compound; system; functional; remark; Bader charge of the reacting O atom at the transition state [e]; Bader charge of the reacting H atom at the transition state [e]; Bader charge of the reacting Sn atom at the transition state [e]; Bader charge of the reacting N atom at the transition state [e]
non-crystalline SiO₂ bearing 4.1 surface OH groups per nm²; "reaction O-H* + O-Sn(iPr)(NMe2)2* → (O)2Sn(iPr)(NMe2)* + HNMe2 (later ligand exchange; following O-H* + Sn(iPr)(NMe2)3 → O-Sn(iPr)(NMe2)2* + HNMe2; the grafted Sn is bonded to one O of the surface), 1.45 nm² cell"; r2SCAN+rVV10; "one patch of a glass that a learned potential made; charges from the smooth valence density"; -1.55; 0.57; 1.98; -1.28